Computed values

Within MACE-MPA-0 (machine-learned potential), GaAl3PSb3 in Amm2, No. 38 is found to have a bulk modulus of 57 GPa.

A two-dimensional structure of BSe in R-3m, No. 166 (2 layers) was studied in LDA, where its energy of cleavage equals 0.13 J/m2.

Within LDA, a gallium-on-germanium substitution (GaGe) (site 5 of 5) in GeC in P3m1, No. 156 (1 in 15) (remark: doubtful: it includes the strain energy of another functional's geometry) is found to have an energy of substitution of 0.88 eV.

Y2Fe3RuAs2P2 in C2, No. 5 was studied in HISS+SOC, where its calculated energy band gap equals 0.00 eV.

the Sc2HfP2 (100) surface in P4/mbm, No. 127 (13.8 Å film) was studied in PBEsol, where its work function equals 3.83 eV.

The (010) surface of CdZnS2 in Pmc21 (20.6 Å film) was studied in r2SCAN+D3(BJ), where its CBM depth below vacuum equals 3.95 eV.

the ScRu3Sn2 (10-10) surface in P-3m1, No. 164 (11.7 Å film) was studied in r2SCAN, where its D(E) averaged from about 0.2 eV below to about 0.2 eV above E_F equals 0.532 states/eV per atom.

TaNi14Ga in P4/mmm was studied in r2SCAN+rVV10, where its D(E) averaged from about 0.4 eV below to about 0.4 eV above E_F equals 0.957 states/eV per atom, its spin polarization near the Fermi level equals -65.72 % and its largest atomic spin magnetic moment equals 0.976 μ_B.

Ru substituting for Nb in Mg2ScNbO6 in R3 (1 in 4) was studied in HSE06, where its calculated maximum bandgap in the neighbourhood of the Fermi energy equals 2.975 eV, its calculated energy gap between occupied and unoccupied states equals 2.975 eV, its net spin magnetic moment per cell equals 3 μ_B and its largest atomic spin magnetic moment equals 1.871 μ_B.

Neutral oxygen at an interstitial site (O_i) in NiCu3 in C2/m, No. 12 (32-atom cell) was studied in PBEsol (remark: doubtful: the average over energy may be far from the value at the Fermi level itself, and can even change the other way), where its D(E) averaged from about 0.4 eV below to about 0.4 eV above E_F equals 0.514 states/eV per atom.

Within PBEsol, a ruthenium-on-indium substitution (RuIn) (site 1 of 4) in In8P7As in Pmmm, No. 47 (1 in 16) is found to have an energy of substitution of -0.01 eV.

A gold-on-silver substitution (AuAg) in Ba3Ag2 in R-3, No. 148 (1 in 12) was studied in r2SCAN, where its energy of substitution equals -1.11 eV.